Hf0.5Zr0.5O2:Ti (Pca2₁, Ti on 9.38% of cation sites), fully relaxed, one Zr15Hf14Ti3O64 SQS, uniform switching through the tetragonal P4_2/nmc structure
functional: HSE06 on r2SCAN+rVV10 geometries
calculated energy band gap (at the transition state): 4.88 eV

BiScO3 in R3c
functional: DD-PBE0 on r2SCAN+rVV10 geometries
calculated energy band gap: 4.34 eV